DFT results

Task: estimate the RPBE result for lattice diffusion of Al in Ru (remark: the same calculation in r2SCAN missed its lab check).
Answer: substitutional aluminum energy relative to the most stable aluminum state there 0.00 eV and relative energy of the substitutional Al–vacancy pair on Ru sites, referenced to the most stable Al state there 2.46 eV